L12 Mg3In (Pm-3m): calculated and measured properties

Superconducting temperature
- calculated, r²SCAN, by Allen and Dynes formula: 0.16 K
- calculated, isotropic Eliashberg theory in PBEsol: 0.1 K
- calculated, anisotropic Eliashberg theory in PBEsol: 0.1 K
- calculated, r²SCAN, by McMillan's formula: 0.16 K
- calculated, r2SCAN meta-GGA: 0.13 K
- lab: 2.2 K (AuCu3 type)

Band gap
- calculated, HSE12s: 0.00 eV
- calculated, vdW-DF: 0.00 eV
- calculated, r²SCAN-L: 0.00 eV
- calculated, SG4: 0.00 eV
- calculated, HISS: 0.00 eV
- calculated, DFT (PBE): 0.00 eV
- calculated, revPBE: 0.00 eV
- calculated, r²SCAN+rVV10: 0.00 eV
- calculated, r2SCAN meta-GGA: 0.00 eV
- calculated, DFT-LDA: 0.00 eV
- calculated, HSE06 hybrid DFT: 0.00 eV
- calculated, DFT (PBEsol): 0.00 eV
- calculated, AM05: 0.00 eV
- calculated, WC: 0.00 eV
- lab: 0 eV (AuCu3 type, a metal, no gap)